Computed values

Task: estimate the r²SCAN result for Vac$_{S}^{0}$ in Cd$_{5}$Te$_{4}$S [R3m].
Answer: net magnetic moment of the vacancy supercell relative to the pristine supercell 0.00 Bohr magnetons

Q: What does r²SCAN give for Pd2In [Pnma]?
A: The volume is 17 Å3/atom.

Q: What does r2SCAN+rVV10 give for ZnBe$_{2}$Se$_{3}$ [Cc]?
A: The compression modulus is 76 GPa.

Q: What does GGA-PBEsol give for Cd$_{2}$SeS [P$\bar{4}$m2]?
A: The volume is 26 Å3/atom.

Task: estimate the r2SCAN+U result for CeCr(BO3)2 [R-3].
Answer: ΔH$_{f}$ -3.0 eV per atom

Task: estimate the r2SCAN+rVV10 result for Si$_{2}$Te [Pmmn].
Answer: theoretical density 4.05 g/cm³, energy above the convex hull of competing phases 129 meV per atom, cohesive energy of the solid 3.97 eV per atom and total density of states (TDOS) at E$_{F}$ 0.12 per eV per atom

Q: What does HSE06 give for Ca$_{2}$Zr$_{3}$O$_{8}$ [C2/m]?
A: The theoretical energy gap is 5.5 eV.

Task: estimate the an optimally tuned hybrid (PBE-based, with a spin-orbit correction) result for CuBe$_{2}$AlTe$_{4}$ [I$\bar{4}$2m].
Answer: theoretical difference between the minimum direct gap and the fundamental gap with the optimally tuned hybrid functional 0.12 eV

Task: estimate the r²SCAN result for SrMg$_{6}$Ga$_{2}$ [P4/mmm].
Answer: ΔH$_{f}$ -0.2 eV per atom

Q: What does r²SCAN give for Ca$_{3}$Ag$_{2}$Sn [Cmcm]?
A: The net magnetic moment μ is 0.0 μ_B/atom.

Q: What does RPA, on RPBE's structures give for the (0 1 0) surface of Sc$_{2}$WRu$_{3}$ [Cmmm]?
A: The ΔE$_{ads}$ of CO at the RPA level is -2.04 eV.

Task: estimate the r²SCAN result for Fe$_{3}$InGe$_{2}$ [P6/mmm].
Answer: compression modulus 117 GPa